First-principles data

Q: What does DFT-r2SCAN give for CuAsSe [Pnma]?
A: The lightness (L*) is 69, the CIE a* is 0.00, the colour coordinate b* is 2 and the chroma (C*ab) is 2.

Q: What does DFT-r2SCAN give for EuSn3 [Pm-3m]?
A: The lightness (L*) is 91, the CIE a* is -2, the colour coordinate b* is 2 and the chroma (C*ab) is 3.